DFT results

With r2SCAN meta-GGA, we obtain for Sc2AuZn (Pmmn) a modulus of the gold nuclear quadrupole coupling e²Qq/h of 134 MHz and a highest NQR transition frequency for Au of 69.3 MHz.
Calculations on Rb3KHg2F9 (P-3m1) with r2SCAN meta-GGA yield a modulus of the mercury nuclear quadrupole coupling e²Qq/h of 38.8 MHz and a highest NQR transition frequency for Hg of 19.4 MHz.
With r2SCAN meta-GGA, we obtain for BaAuZn2Al (I4mm) a modulus of the gold nuclear quadrupole coupling e²Qq/h of 155 MHz and a highest NQR transition frequency for Au of 77.4 MHz.
With r2SCAN meta-GGA, we obtain for Sr3AuAl3Si2 (P-62m) a modulus of the gold nuclear quadrupole coupling e²Qq/h of 19.1 MHz and a highest NQR transition frequency for Au of 9.53 MHz.
With r2SCAN meta-GGA, we obtain for BaIrSnGe (P4/nmm) a modulus of the iridium nuclear quadrupole coupling e²Qq/h of 267 MHz and a highest NQR transition frequency for Ir of 133 MHz.
With r2SCAN meta-GGA, we obtain for VFeRuIr (Pmmm) a modulus of the iridium nuclear quadrupole coupling e²Qq/h of 315 MHz and a highest NQR transition frequency for Ir of 160 MHz.
With r2SCAN meta-GGA, we obtain for BaSrAu2In2 (P-3m1) a modulus of the gold nuclear quadrupole coupling e²Qq/h of 386 MHz and a highest NQR transition frequency for Au of 193 MHz.
With r2SCAN meta-GGA, we obtain for SrIr3B2 (P6/mmm) a modulus of the iridium nuclear quadrupole coupling e²Qq/h of 163 MHz, a highest NQR transition frequency for Ir of 83.0 MHz, a principal component of the electric field gradient at the boron site of 0.23 ×10²¹ V/m², a modulus of the boron nuclear quadrupole coupling e²Qq/h of 0.230 MHz and a highest NQR transition frequency for B of 0.115 MHz.